Q: What does r²SCAN give for Li7AgAuN3 (R3m)?
A: The harmonic average of the effective mass of holes over crystal directions is 1.546 mₑ.